Computed values

A Si atom (bonded to 1 H at 1.49 Å and 3 Si at 2.35 to 2.38 Å; 4.2 Å from the defect's centre; 0.9 Å into the Si from the interface) at interstitial H (charge +1; 0.1 Å into the amorphous SiO2 from the interface) in a stack of SiO2/Si(110) interface was studied in r²SCAN ΔSCF on HSE06 geometries (remark: atoms' shifts narrowly missed their lab check; one small model of the interface; atoms move off their sites; the frozen core made Si's shifts 12% too large in test molecules), where its defect-induced shift in the Si 2p binding energy of the same atom equals 0.41 eV.

Within r²SCAN ΔSCF on HSE06 geometries, a Si atom (bonded to 3 Si at 2.33 to 2.35 Å and 1 Ge at 2.39 Å; 3.2 Å from the defect's centre; 6.3 Å into the Si0.5Ge0.5 from the interface) at interstitial H (charge +1; 8.3 Å into the Si0.5Ge0.5 from the interface) in a stack of commensurately grown Si0.5Ge0.5 on the (001) surface of silicon (remark: atoms' shifts narrowly missed their lab check; one small model of the interface; the frozen core made Si's shifts 12% too large in test molecules) is found to have a defect-induced shift in the Si 2p binding energy of the same atom of 0.33 eV.

The complex formed by a Si antisite on the C site and O at the C position in 4H-SiC (4H polytype, charge +2, on the C site with 4 Si at 1.88 to 1.90 Å and the C site with 4 Si at 1.89 Å, atom: Si with 4 Si at 2.14 to 2.18 Å, part of the defect) was studied in PBEsol ΔSCF on r²SCAN geometries (remark: such values missed their lab check; the frozen core may make Si's shifts 10 to 20% too large), where its ΔEB(Si 2p) relative to the perfect-crystal Si site average equals -1.91 eV.

A Si atom (bonded to 1 O at 1.66 Å, 2 Ge at 2.35 to 2.36 Å and 1 Si at 2.42 Å; bonded to the added O; 0.7 Å into the Si0.75Ge0.25 from the Si0.75Ge0.25/SiO2 interface at the channel's lower face) at a Si dangling bond (backed by two Ge and one Si) with added OH (charge 0; 0.3 Å into the amorphous SiO2 from the Si0.75Ge0.25/SiO2 interface at the channel's lower face) in a stack of HfO2/SiO2 on Si0.75Ge0.25(001) pseudomorphically strained to Si was studied in PBEsol ΔSCF on HSE06 geometries (remark: atoms' shifts narrowly missed their lab check; one small model of the interface; the alloy is an ordered stand-in; the frozen core made Si's shifts 12% too large in test molecules), where its Si 2p core-level shift (CLS) from the mean binding energy inside the Si0.75Ge0.25 in the absence of the defect equals 0.71 eV, its Si 2p initial-state shift with respect to the average binding energy in the interior of the Si0.75Ge0.25 without the defect equals 0.42 eV and its Si 2p final-state shift vs. the average peak position in the interior of the pristine Si0.75Ge0.25 equals 0.29 eV.

A Si atom (bonded to 3 O at 1.64 to 1.66 Å and 1 Si at 2.59 Å; 1.9 Å from the defect's centre; 2.1 Å into the amorphous SiO2 from the interface at the Si face (0001) of 4H-SiC) at an O vacancy with added F (charge -1; 0.8 Å into the amorphous SiO2 from the interface at the Si face (0001) of 4H-SiC) in a stack of 4H-SiC slab with SiO2-covered polar surfaces was studied in r²SCAN ΔSCF on HSE06 geometries (remark: atoms' shifts narrowly missed their lab check; one small model of the interface; the passivant doesn't stay bonded at the defect; the frozen core made Si's shifts 12% too large in test molecules), where its defect-induced shift in the Si 2p binding energy of the same atom equals -1.36 eV.

A Si atom (bonded to 4 N at 1.79 to 1.88 Å and 1 Si at 2.40 Å; bonded to the added Si; 6.2 Å into the amorphous Si3N4 from the other interface) at interstitial Si (charge 0; 6.6 Å into the amorphous Si3N4 from the interface) in a stack of SiO2-covered Si3N4 was studied in PBEsol ΔSCF on HSE06 geometries (remark: atoms' shifts narrowly missed their lab check; one small model of the interface; includes a wider rearrangement of the stack; a bond of the stack has broken; the frozen core made Si's shifts 12% too large in test molecules), where its defect-induced shift in the Si 2p binding energy of the same atom equals -0.72 eV, its initial-state Si 2p binding energy shift relative to the same atom in the defect-free structure equals -0.42 eV and its contribution of final-state screening to the silicon 2p XPS shift compared with the same atom without the defect equals -0.30 eV.

A Si atom (bonded to 4 Si at 2.36 to 2.39 Å; 2.7 Å from the defect's centre; 4.8 Å into the Si from the interface) at interstitial H (charge -1; 7.4 Å into the Si from the interface) in a stack of Si4O5N2/Si(001) interface was studied in HSE06 ΔSCF (remark: atoms' shifts narrowly missed their lab check; one small model of the interface; the frozen core made Si's shifts 12% too large in test molecules), where its defect-induced shift in the Si 2p binding energy of the same atom equals -0.64 eV.